Simulation summary

We ran DFT (r2SCAN) on InGa2Al3Sb6 (Pmm2) (remark: without LO-TO splitting) and found that its maximum zone-center phonon frequency (no LO-TO splitting) is 328 cm^-1.

When Li2Pb (Cmcm) is calculated with hybrid DFT (HSE06), the density of states within about 0.2 eV of the Fermi energy is 0.219 states/eV per atom.

We ran CAM-B3LYP on CaSnO3 (calcium tin oxide) (R-3) and found that its lowest Γ-point phonon frequency excluding acoustic modes (imaginary reported as negative) is 160.8 cm^-1.

When W2SiP (P4mm) is calculated with DFT (r2SCAN), the lowest Γ-point phonon frequency excluding acoustic modes (imaginary reported as negative) is 156.4 cm^-1.

When Ba2ZnO2ClBr (I4mm) is calculated with DFT (PBEsol), the lowest Γ-point phonon frequency excluding acoustic modes (imaginary reported as negative) is 66.01 cm^-1, the average high-frequency dielectric constant is 4.243, the n∞ (orientational average) is 2.060 and the ne − no is -0.031.

When LiSrBi (P4/nmm) is calculated with DD-r2SCANH, the calculated smallest direct gap is 1.359 eV.

We ran DFT (r2SCAN) on CoAl2Si (P63/mmc) and found that its heat of formation is -0.23 eV/atom.

When TaAsP (P4/nmm) is calculated with DFT (LDA), the density of states within about 0.2 eV of the Fermi energy is 0.363 states/eV per atom.